First-principles data

RPBE run on W(110)-supported Fe5 cluster, lowest-energy geometry found, no chemical reaction with the support (remark: the same calculation in r2SCAN+rVV10 missed its lab check) finished: Eb/n relative to isolated adatoms (positive = attractive) = 0.16 eV, energy cost of splitting off one atom as an isolated adatom = 0.14 eV, formation energy per atom with respect to bulk metal = 0.08 eV, cluster binding energy per atom with respect to atoms in vacuum (> 0 if bound) = 4.19 eV, dissociation energy into adsorbed 3-atom and 2-atom clusters = 0.35 eV